Calculations on a (001)-oriented surface of tetragonal SrPd2As2 (I4/mmm, #139) (outermost layer As, subsurface 2 Pd) with r²SCAN yield a work function of 4.9 eV.
Calculations on a (100)-oriented surface of α-VIr (outermost layer V, subsurface V) with r²SCAN yield a work function of 4.0 eV.
Calculations on a (101)-oriented surface of tetragonal SrCr2As2 (I4/mmm, #139) (outermost layer As, subsurface Cr) with r²SCAN yield a work function of 4.5 eV.
With r²SCAN, we obtain for a (010)-oriented surface of orthorhombic Ba2Ta2O7 (Cmcm, #63) (outermost layer 2 O, subsurface Ba) an outer atoms move out from slab middle (O) of -0.03 Å.
Calculations on a (20-1)-oriented surface of monoclinic Ba3Zn4Si2 (C2/m, #12) (outermost layer Zn, subsurface Ba) with r²SCAN yield an outer atoms move out from slab middle (Zn) of 0.02 Å.
Calculations on a substitutional chlorine impurity at the oxygen site (Cl_O) in X2-lutetium monosilicate (on the 8f position with (x, y, z) = (0.02, 0.1, 0.9)) with r2SCAN with HSE06 band edges yield a unpaired electrons (charge +1) of 0.00, a unpaired electrons (charge 0) of 1 and a unpaired electrons (charge -1) of 0.00.
With r2SCAN with HSE06 band edges, we obtain for Cl on Br's site in Cu3P4S3Br3 (Pnma) (site 8d at 0.2 0.05 0.84, in equilibrium with the phases into which the crystal would decompose) a formation energy with Fermi level at valence band top (charge 0) of 0.26 eV.
Calculations on the sulfur–zirconium complex (S_N–Zr_Al) in w-aluminium nitride with HSE (remark: shallow levels aren't counted) yield a highest stable charge of 2 e and a lowest stable charge of -1 e.
With PBE0, we obtain for the nitrogen–scandium complex (N_O–Sc_Zr) in monoclinic zirconium(IV) oxide (remark: the host may rearrange around N_O–Sc_Zr(+3)) a binding energy (positive if they attract) (N_O(+4) + Sc_Zr(-1) → N_O–Sc_Zr(+3)) of 1.11 eV.
Calculations on a (11-20)-oriented surface of rhombohedral Sr7Zr(BO3)6 (R-3, #148) (outermost layer O, subsurface half a plane of Sr and Sr) with r²SCAN yield a surface energy of 0.9 J/m².
With r²SCAN, we obtain for a dilute Ga solute in NiPdSi2 (P21/m) (remark: it replaces Si; with a chemical potential of -0.09 eV for the replaced atom) a heat of solution from its element of -0.22 eV.
With r2SCAN+rVV10 with HSE06 band edges, we obtain for a substitutional fluorine impurity at the selenium site (F_Se) in monoclinic Ag2In2TeSe3 (C2, #5) (4c position, (x, y, z) = (0.25, 0.27, 0.74), growth chemical potentials minimizing the defect's E_form) a formation energy with Fermi level at valence band top (charge +1) of 0.66 eV, a formation energy with Fermi level at valence band top (charge 0) of 1.57 eV and a formation energy with Fermi level at valence band top (charge -1) of 2.68 eV.
Calculations on interstitial H in H-type La2Si2O7 (P-1) with HSE yield a transition level above valence band (+1/-1) of 4.33 eV and a transition level below conduction band (+1/-1) of 2.55 eV.
With HSE, we obtain for a sulfur vacancy defect (v_S) in orthorhombic HgZnS2 (Pmn21, #31) (on the 2a site, fractional coordinates 0, 0.11, 0.61) a transition level above valence band (+2/0) of 0.63 eV and a transition level below conduction band (+2/0) of 0.86 eV.
Calculations on Sr vacancy in Sr3As4 (Fdd2) (site 8a at 0 0 0, in the growth that favours it most) with r2SCAN+rVV10 with HSE06 band edges yield a formation energy with Fermi level at valence band top (charge -2) of 3.13 eV.
Calculations on the arsenic–boron complex (As_Si–B_Si) in zinc-blende SiGe (alloy with ordered site occupancy) with HSE (remark: As_Si–B_Si(0) can rearrange into a lower defect) yield a net spin moment (charge 0) of 0 μB.
With r2SCAN+rVV10, we obtain for a (112)-oriented surface of CuAu-ordered Ga2SbAs (outermost layer Ga2SbAs, subsurface Ga2SbAs) a tensile surface stress averaged over directions of 0.6 N/m.
With r2SCAN with HSE06 band edges, we obtain for F on O's site in tetragonal BaO2 (I4/mmm) (in equilibrium with the phases into which the crystal would decompose) (remark: further charges may be stable) a formation energy with Fermi level in mid gap of 1.07 eV.
Calculations on TaNSe (R-3m) with HSE yield a calculated layer band gap of 0.69 eV.
Calculations on a dilute S solute in monoclinic NiPd3Si4 (P21/m, #11) with r²SCAN (remark: it replaces Si) yield a heat of solution at saturation of 2.02 eV and a change of volume of 3.5 Å³ per solute atom.
Calculations on a (101)-oriented surface of tetragonal PrRh2P2 (P4/nmm, #129) (outermost layer P, subsurface Rh) with r²SCAN yield a surface energy of 1.1 J/m².
Calculations on a (001)-oriented surface of celestine (strontium sulphate) (Pnma, #62) (outermost layer O, subsurface O and Sr) with r²SCAN yield a surface energy of 0.4 J/m².
Calculations on the (10-10) surface of hexagonal FeGe (P6/mmm) (ending in FeGe over Ge) with r²SCAN yield a work function of 4.5 eV.
With r²SCAN, we obtain for the (0001) surface of ZnGeF6 (R-3) (ending in half a plane of Zn over 3 F, from the bulk band edges) an ionization energy of 11.0 eV.
Calculations on a phosphorus vacancy defect (v_P) in orthorhombic Sr2ZnP2 (Cmc21, #36) (on the 4a site, fractional coordinates 0, 0.44, 0.8) with DD-RSH-CAM (remark: further charges may be stable) yield a transition level above valence band (+2/+1) of 0.60 eV, a transition level below conduction band (+2/+1) of 1.07 eV, a transition level above valence band (+1/0) of 1.33 eV, a transition level below conduction band (+1/0) of 0.34 eV, a transition level above valence band (0/-1) of 1.57 eV and a transition level below conduction band (0/-1) of 0.10 eV.
With r2SCAN with HSE06 band edges, we obtain for a silver vacancy defect (v_Ag) in tetragonal BaAg2O2 (I41/amd, #141) a unpaired electrons (charge +1) of 0.00, a unpaired electrons (charge 0) of 1 and a unpaired electrons (charge -1) of 0.00.
With r2SCAN with HSE06 band edges, we obtain for a substitutional nitrogen impurity at the oxygen site (N_O) in monoclinic MgTi2O2(PO4)2 (P21/c, #14) (4e site (0.26, 0.51, 0.18)) a zero phonon line (electron capture at charge 0) of 2.74 eV, a relaxation energy (electron capture at charge 0) of 1.32 eV, a mean phonon energy (electron capture at charge 0) of 79 meV, a lower bound on the Huang Rhys factor (electron capture at charge 0) of 16.6, a classical barrier to nonradiative capture (electron capture at charge 0) of 0.39 eV and an emission peak if radiative (electron capture at charge 0) of 1.43 eV.
Calculations on oxygen vacancy migration in weberite strontium pyroantimonate (ion charge: -2, path: the easiest) with r2SCAN on a learned potential's paths yield a migration barrier of 0.66 eV.
Calculations on a (211)-oriented surface of cubic Gd4Ru6O19 (I23, #197) (outermost layer O, subsurface O, Ru (out of RuO), Ru and 3 O and, on the other side, outermost layer O, subsurface O (out of RuO), GdO3 and RuO) with r²SCAN yield a mean surface energy of 1.26 J/m² and a mean tensile surface stress averaged over directions of 1.4 N/m.
Calculations on a neutral Zn vacancy in γ-Zn3(PO4)2 (P21/c) (site 4e at 0.04 0.14 0.62, Zn-rich) with r²SCAN yield a formation energy of 6.8 eV.
With r2SCAN+rVV10, we obtain for monoclinic C8H2Cl2O4Zn (P21/c, #14) an exfoliation energy of 10.6 meV/Å², an exfoliation energy of 8 meV/atom, a layer ionisation energy of 6.60 eV, a layer electron affinity of 3.36 eV and a layer thickness between outermost nuclei of 14.71 Å.
Calculations on a dilute Mn solute in orthorhombic CaRuO3 (calcium ruthenium trioxide) (Pnma, #62) with r²SCAN (remark: it replaces Ru; with a chemical potential of -1.4 eV for the replaced atom) yield a heat of solution from its element of -4.13 eV.